First-principles data

1. MnZn13 (space group No. 12): vdW-DF-cx density of states within about 0.4 eV of the Fermi energy 0.295 states/eV per atom, spin polarisation in the vicinity of the Fermi level -12.56 %, highest spin moment of any atom 1.361 Bohr magnetons